When monoclinic Nd4SmTbTa2N8 in C2/m is calculated with DFT-r2SCAN, the V/N is 15 Å^3/atom.
When orthorhombic Al2ZrO5 in Cmcm is calculated with DFT-r2SCAN, the V/N is 11 Å^3/atom.
When Sc11Mg4Hf5As20 in I4/m is calculated with DFT-r2SCAN, the G is 61 GPa and the elastic modulus is 150 GPa.
When cubic Ba8HfIr4Ta3O24 in Pm-3m is calculated with DFT-r2SCAN, the formation energy per atom is -2.7 eV per atom.
When rhombohedral Cu3S2 in R-3m is calculated with DFT-r2SCAN, the G is 23 GPa and the elastic modulus is 64 GPa.
We ran DFT-r2SCAN on the (110) face of A15 Mo3Ge and found that its work function φ is 4.6 eV.
When monoclinic Ba4Be3SiO6N2 in C2/m is calculated with r2SCAN+rVV10, the ρ is 5.56 g/cm^3, the energy above the convex hull of competing phases is 60 meV atom⁻¹ and the cohesive energy Ec is 5.79 eV per atom.
We ran DFT-r2SCAN on B2 FeSi (elements: metals) and found that its minimum anti-site pair energy is 3.96 eV.